compound & space group & case & method & remark & result \\
\hline
gas-phase reaction MoCl5 + SiH(OSiH3)3 → MoHCl4 + SiCl(OSiH3)3 & - & second reactant: a molecular model of a hydride; surface modeled: silica & r2SCAN-D4//ωB97X-D3(BJ) & not checked against measurements & ΔH$_{rxn}$ at 298 K -38.0 kJ/mol \\
dimerized Si(100) (2×1) with a single F chemisorbed on every dimer atom & - & recoil ejection of SiF from the surface, recoil group: whole SiF, direction: outward normal, Si-Si bonds to surface: 3, depth of group's Si below highest atom: 1.51 Å, cell: 1.18 nm², temperature: 0 K & r2SCAN molecular dynamics & not checked against measurements & estimated final outward KE of escaped SiF following a recoil of 8.553 eV 0.39 eV; estimated final outward KE of escaped SiF following a recoil of 9.023 eV 0.67 eV \\
GaAs (gallium arsenide) & - & Si at the As position, defect charge -1, concentration 1e20 cm⁻³, carrier-phonon scattering not included & HSE06 (partly with r2SCAN force constants) + T-matrix and Boltzmann transport & the same calculation in r2SCAN missed its lab check on dopants that give free carriers; the defect's scattering is probably a little low & LTC at 300 K with the defect modelled solely by changes in interatomic force constants 43.3 W/m·K \\
H$_2$ adsorbate on the silicon-terminated (111) face of CoSi$_2$ already covered by 13.5 additional silicon atoms per square nanometer & - & surface cell area 1.12 nm² & optB88-vdW//rev-vdW-DF2 & the same calculation in rev-vdW-DF2 missed its lab check on clean surfaces & chemisorption or physisorption energy (negative if bound) -0.09 eV; ΔΔE_ads vs. clean surface (positive = weaker binding) -0.03 eV \\
2H-tungsten diselenide & #194 & N interstitial defect & HSE06 hybrid DFT & a lower state may be missing; a charge may not be stable; this method missed its lab check & upper limit of the stable charge-state range 1 e \\
interstitial Al in amorphous Al$_2$O$_3$ & - & E$_F$ = E$_g$/2 above the VBM & r2SCAN+rVV10 on r2SCAN geometries & not checked against measurements; a learned potential made the glass & q of the most stable charge state 3 e \\
boron incorporated interstitially at the coincidence phase boundary between Si-terminated, (111)-oriented CoSi$_2$ and (0001)-oriented ruthenium & - & solute coverage 1 atom per 0.86 nm², 7:13 coincidence cell, 5.2° rotation, Ru strained 2% and 2% & DFT (PBEsol) & not checked against measurements; an idealized interface, with no sites tried inside the Ru & most negative segregation energy from an interstitial site in bulk CoSi$_2$ (negative if segregation is favoured) -2.57 eV \\
Si vacancy near the SiO$_2$/Si(110) interface & - & 1.0 Å on the Si side of interface 1, site with 1 O and 3 Si bonded neighbours & HSE06 hybrid DFT & one site in one model; includes a wider rearrangement of the stack; this method missed its lab check & Fermi energy relative to the Si VBM at which charge states +1 and 0 are equally stable 0.11 eV; depth of the (+1/0) transition level below the Si conduction band edge 1.02 eV; (+1/0) charge transition level above the VBM of amorphous SiO$_2$ 3.64 eV; separation between the amorphous SiO$_2$ conduction-band edge and the +1/0 trap level, E$_C$ − E$_t$ 3.83 eV; Fermi energy relative to the Si VBM at which charge states 0 and -1 are equally stable 1.12 eV; depth of the (0/-1) transition level below the Si conduction band edge 0.01 eV \\
A15 GaMo$_3$ & - & after r2SCAN structural relaxation & LAK & - & average Fermi velocity 5.27 ×10⁵ m/s \\
isolated system of one neutral cobalt atom and one neutral nickel atom & - & state: lowest found, energy reference: free atoms & scalar-relativistic CCSD(T) & not checked against measurements; less sure, as one determinant describes the pair poorly & interaction energy at a separation of 1 Å 71.32 eV; interaction energy at a separation of 1.3 Å 14.66 eV; interaction energy at a separation of 1.4 Å 8.172 eV; interaction energy at a separation of 1.6 Å 2.153 eV \\
clean NiAl(110) slab & - & surface Al atom (bonded to 6 Ni and 2 Al, and to O of the adsorbate; 0.2 Å above the adsorbate-free surface's top heavy atom; one of 2 alike) beside intact adsorbed MoO2Cl2, adsorption density 1.08 nm⁻² & RPBE ΔSCF on r2SCAN+rVV10 geometries & its lab check passed, but had no case like this & Al 2p3/2 CLS relative to the substrate component 0.40 eV \\
a-InGaZnO (In:Ga:Zn = 2:1:2) & - & Ga atom (bonded to 4 O at 1.82 to 1.93 Å), no defects, quench #2 & r2SCAN with semicore states & such values missed their lab check; a learned potential made the glass & ⁷¹Ga C_Q 21.1 MHz \\
RuAl (ruthenium aluminide) & #221 & B interstitial defect, P_B$_2$H$_6$ = P_H$_2$ = 1 bar, solid solution only, compounds not considered & PBEsol on rescaled r2SCAN geometries & not checked against measurements & log₁₀ solubility of B (B/host atomic ratio) at 100 °C -5.6 \\
the gas-phase dissociative electron attachment e⁻ + Hf(NMe2)2(OH) → Hf(NMe2)(OH)⁻ + NMe2 & - & - & B2GP-PLYP-D3(BJ)//ωB97X-D3(BJ) & not checked against measurements & 0 K thermochemical threshold energy 3.71 eV \\
the aqueous equilibrium [Ru(NH3)3(H2O)3]²⁺ + NH3 ⇌ [Ru(NH3)4(H2O)2]²⁺ + H2O & - & - & ωB97M-V/SMD//B3LYP-D4 with 12 explicit outer waters & this method missed its lab check; the method's mean absolute error on like measurements is 1.8 log units & common logarithm of the equilibrium binding constant at 25 °C 6.0; standard reaction free energy ΔG° at 25 °C -34.1 kJ/mol \\
β-Si$_3$N$_4$(0001) with surface group densities of 6.0 nm⁻² for NH$_2$ and 6.0 nm⁻² for NH & - & etch step (*N)2(*NH)TiF + H2O(g) → (*N)2TiF(OH)···*NH2 (H2O adding across the Ti-N back bond (to *NH); Ti in place of the reacting Si atom), 1.50 nm² surface cell & rev-vdW-DF2//r2SCAN+rVV10 & not checked against measurements & E$_{ads}$ of the reactant (negative if bound) -0.52 eV; ΔE$_{rxn}$ from isolated reactants to product -0.36 eV \\
aqueous-phase Ge–F scission of Ge(OH)$_3$-F by HCl & - & extra explicit H2O: 3, etchant: 1 mol/L, preassociated, mechanism: associative & ωB97M-V/C-PCM//B3LYP-D4 & this method missed its lab check; the change with temperature is unreliable & log10 of the reaction rate per bond in 1/s from the Eyring equation at 80 °C with the preassociated etchant complex at 1 M 7.0 \\
Cl atom loss from gaseous ScOCl to form ScO & - & - & r2SCAN-D4//ωB97X-D3(BJ) & not checked against measurements & bond cleavage energy at 0 K 4.84 eV \\
gaseous AlMe3(OMe2)⁺ & - & doublet, cation of: (dimethyl ether)trimethylaluminium & ωB97X-D3(BJ) & - & highest Hirshfeld spin population on one methyl ligand 0.77; Hirshfeld spin population on the dimethyl ether ligand 0.01 \\
Pd & Fm-3m & S trapped at a vacancy, vacancies in equilibrium, under 1 bar each of H2S and H2, if no compound forms & PBEsol on rescaled r2SCAN geometries & not checked against measurements; run without spin, though r2SCAN would give the crystal moments; beyond the dilute limit, so only a formal value & log₁₀ solubility of S (S/host atomic ratio) at 400 °C -1.7; log₁₀ solubility of S (S/host atomic ratio) at 800 °C -1.4 \\
fragmentation of an adsorbed star-shaped C4 cluster into adsorbed CCC and a carbon adatom on silicon-terminated NiSi$_2$(111) & - & star-C4: three bare carbon atoms around a fourth & rev-vdW-DF2 & the surface itself rearranges; the barrier may be far too high, as the path may not begin at the reactant's lowest pose & C–C distance at the transition state (breaking bond) 1.88 Å; magnitude of the TS imaginary frequency with the slab atoms held fixed 451 cm-1; q$_{ads}$(TS), net Bader charge -3.82 e; change in forward activation energy on including zero-point energy -0.12 eV \\
Ta(N(CH3)2)(NH) adsorbed on N-terminated ε-TaN(10-11) & - & - & RPBE//rev-vdW-DF2 & the same calculation in rev-vdW-DF2 missed its lab check & formation energy relative to Ta(s), CH$_4$(g), NH$_3$(g) and H$_2$(g) 1.02 eV \\
an O vacancy with added N near the interface of amorphous HfO2 on amorphous In3GaZn2O8 & - & 6.4 Å into the amorphous In3GaZn2O8 from interface 1 & HISS & one site in one model; not checked against measurements & E$_b$(N) at constant q = 0 (vs. free N atom, E$_b$ > 0 means bound) 3.52 eV \\
reaction SiClBr$_3$(g) + e⁻ → SiBr$_3$⁻(g) + Cl(g) & - & - & CCSD(T)//ωB97X-D3(BJ) & not checked against measurements & 0 K thermochemical threshold energy 1.37 eV \\